DFT results

crystal	space group	case	functional	remark	formation energy [eV]
Ag2Ga7Sr3	C2/m	neutral strontium vacancy defect (20-fold site), 36-atom cell, from the pure elements	HSE06	doubtful: it includes the strain energy of another functional's geometry	2.27
PdZn5	P-62m	neutral Zn vacancy (next to 3 Pd and 9 Zn), 36-atom cell, Pd-rich	MACE-MPA-0 (machine-learned potential)	-	0.37
Ni3Cu3Al2	R3m	neutral Al-on-Cu antisite (next to 4 Al, 1 Cu and 3 Ni), 32-atom cell, from the pure elements	r²SCAN+rVV10	-	-0.29
Al9InSb10	P1	neutral antimony vacancy defect (site 3 of 10), 40-atom cell, from the pure elements	r²SCAN+D4	-	3.67
Ga3In5Se4Te4	Cm	neutral gallium-on-indium antisite (site 1 of 5), 48-atom cell, from the pure elements	LDA	doubtful: it includes the strain energy of another functional's geometry	0.19
Ra2AsI	R-3m	neutral I vacancy, 28-atom cell, from the pure elements	r2SCAN	-	3.98
ClH2LuO2	P21/m	neutral chlorine vacancy defect, 24-atom cell, from the pure elements	r²SCAN+D3(BJ)-ATM	doubtful: it includes the strain energy of another functional's geometry	4.92
Ca2HgI4	R-3m	neutral Ca-on-I antisite (site 1 of 2), 28-atom cell, from the pure elements	LDA	doubtful: it includes the strain energy of another functional's geometry	4.39
Cd5S3Se3Zn	P3m1	neutral cadmium vacancy defect (site 2 of 5), 36-atom cell, from the pure elements	SevenNet-0 (machine-learned potential)	-	2.75
Al6AuBa	P4/mmm	neutral barium-on-aluminum antisite (5-fold site), 32-atom cell, from the pure elements	r2SCAN	-	1.68
TaC	P63/mmc	neutral O interstitial, 36-atom cell, Ta-rich	PBEsol	-	-0.15
GeSc5Se5	P-1	neutral native scandium interstitial, 33-atom cell, from the pure elements	PET-OMAD-S (machine-learned potential)	-	-2.06